{"formula": "η-Cu2In", "xc": "DFT (r2SCAN)", "lattice parameter a [Å]": 4.416, "lattice parameter c [Å]": 5.297, "calculated density [g/cm³]": 8.980, "mean nearest-neighbour distance [Å]": 2.583, "d_min(Cu–any atom) [Å]": 2.550, "measured": "a = 4.27, c = 5.24 Å (NiAs type)"}
{"formula": "orthorhombic HfMo2N2", "sg": "Immm", "xc": "DFT (PBEsol)", "remark": "without LO-TO splitting", "highest optical phonon frequency at Γ [cm^-1]": 593}